crystal & space group & method & remark & total magnetic moment per atom [μB per atom] \\
\hline
Sc$_{9}$Al$_{3}$O$_{2}$ & P$\bar{3}$m1, #164 & GGA-PBEsol & - & 0.00 \\
Ir$_{2}$ZnSi & Fm$\bar{3}$m, #225 & r²SCAN & - & 0.00 \\
Co$_{3}$Ir & Pm$\bar{3}$m, #221 & r²SCAN & - & 1.75 \\
CoTi$_{7}$(CO$_{3}$)$_{16}$ & P$\bar{1}$, #2 & HSEsol & the magnetic order is undecided & 0.07 \\
Au3InBi2 & Cmcm & r2SCAN+rVV10 & - & 0.00 \\
RbCdBr3 & Pnma & r²SCAN & - & 0.00 \\
Hf$_{2}$TiCo$_{2}$Si$_{3}$ & Cmcm, #63 & r²SCAN & the magnetic order is undecided & 0.00 \\
Ni$_{3}$Sn$_{4}$ & C2/m, #12 & GGA-PBEsol & - & 0.00 \\
La$_{3}$Ni$_{4}$Si$_{4}$ & Immm, #71 & GGA-PBEsol & - & 0.00 \\
Dy$_{2}$ThSi$_{4}$ & Immm, #71 & r²SCAN & 4f moments left out & 0.00 \\
CoRu$_{3}$In & Cm, #8 & r²SCAN & - & 0.00 \\
Ti$_{3}$PdAl$_{4}$ & P4/mmm, #123 & r²SCAN & - & 0.00 \\
Mg$_{7}$Cd$_{16}$Zn$_{8}$WSe$_{32}$ & P1, #1 & r2SCAN+rVV10 & - & 0.00 \\
InGa7N8 & Cm & r²SCAN & - & 0.00 \\
CaV$_{5}$O$_{7}$ & P2$_{1}$, #4 & r2SCAN+U & - & 0.00 \\
TaBe & Cmcm, #63 & r²SCAN & - & 0.00 \\